Calculated properties

RPBE//rev-vdW-DF2 gives C₂H₅* → CH₃* + CH₂* on Mo(111) (remark: not checked against measurements) a reaction energy (each species adsorbed separately) of -0.06 eV.